Computed values

At the r²SCAN + defect scattering theory level, Rh on Mo's site in MoSi2 [I4/mmm] (remark: not checked against measurements; only the initial slope, as a whole at.% may add far less; may not be converged with the cell's size) shows a direction-averaged residual resistivity per atomic percent in the dilute limit of 124 μΩ cm per at.%, an a-axis residual resistivity per atomic percent in the dilute limit of 143 μΩ cm per at.% and a Δρ0,c per at.% in the dilute limit of 87.6 μΩ cm per at.%. According to RPBE + defect scattering theory, P_{Co} in CoSi [P2_13, #198] (remark: not checked against measurements; only the initial slope, as a whole at.% may add far less; may not be converged with the cell's size) has a dρ_0/dc (c → 0) of 1910 μΩ cm per at.%. At the RPBE + defect scattering theory level, Zr_{Al} in ZrAl [Cmcm, #63] (remark: not checked against measurements) shows a direction-averaged residual resistivity per atomic percent in the dilute limit of 40.0 μΩ cm per at.%. At the PBEsol + defect scattering theory level, Si_{i} in HfSi2 [Cmcm, #63] (remark: not checked against measurements; another form has nearly the same energy) shows a direction-averaged residual resistivity per atomic percent in the dilute limit of 47.3 μΩ cm per at.%. According to LAK + defect scattering theory, C_{i} in CuAl2 [I4/mcm, #140] (remark: not checked against measurements) has a direction-averaged residual resistivity per atomic percent in the dilute limit of 10.1 μΩ cm per at.%. According to r²SCAN + defect scattering theory, Zn on Cu's site in Cu [Fm-3m] has a dρ_0/dc (c → 0) of 0.263 μΩ cm per at.%. According to PBEsol + defect scattering theory, P_{Si} in TiSi2 [Fddd, #70] (axes labelled so that c > b > a) (remark: not checked against measurements) has a direction-averaged residual resistivity per atomic percent in the dilute limit of 1.55 μΩ cm per at.%. According to RPBE + defect scattering theory, H_{i} in Al3Zr [I4/mmm, #139] (D0_23 structure) (remark: not checked against measurements) has a direction-averaged residual resistivity per atomic percent in the dilute limit of 2.66 μΩ cm per at.%.